an O vacancy near the interface of amorphous HfO2 on amorphous In2O3, 6.5 Å into the amorphous In2O3 from interface 2, at a site bonded to 4 In | hybrid DFT (HSE06) (remark: one site in one model; a metastable level; the glass itself may hold the carrier; not converged with the cell's size; this method missed its lab check; includes rebonding) | vertical charge transition level above the VBM of amorphous In2O3 (charge +1 → 0) 2.67 eV | E_rel (q: +1 → 0, after the vertical transition) 0.66 eV | vertical charge transition level above the VBM of amorphous In2O3 (charge 0 → +1) 0.67 eV | E_rel (q: 0 → +1, after the vertical transition) 1.34 eV | total mass-weighted displacement, +1/0 23.2 amu^½ Å